| Compound | Case | Theory | Surface energy γ [J/m^2] |
|---|---|---|---|
| rock salt NTi(110) | 10.5 Å film | PET-OMat-S (machine-learned potential) | 2.7 |